Simulation summary

When PuTe3 (Cmcm) is calculated with r²SCAN+rVV10, the shear modulus G is 24.0 GPa, the E is 61.1 GPa, the Poisson coefficient is 0.27, the density ρ is 8.54 g/cm3, the bulk modulus of elasticity is 39.3 GPa and the universal anisotropy index (5G_V/G$_{R}$ + K$_{V}$/K$_{R}$ − 6) is 2.0.

When U$_{2}$TiSe$_{6}$ (C2/m, No. 12) is calculated with r²SCAN+rVV10, the absolute local spin moment on U including SOC is 1.73 Bohr magnetons and the absolute local spin moment on Ti including SOC is 0.43 Bohr magnetons.